Calculated properties

| Formula | Symmetry | Functional | Remark | Conduction-band effective mass [mₑ] |
|---|---|---|---|---|
| Nb2CoIrPb2 | P-4m2 | MS2 | - | 1.19 |
| CaCdV2O7 | C2 | LDA+U | doubtful | 1.92 |